Simulation summary

ordered Al$_{0.5}$In$_{1.5}$SbBi in No. 42 (+1% uniaxial strain along [010]) was studied in PBEsol, where its density of states within about 0.2 eV of the Fermi level equals 0.308 states/eV per atom.
HfTaSiGe in No. 47 was studied in PBEsol, where its density of states within about 0.2 eV of the Fermi level equals 0.418 states/eV per atom.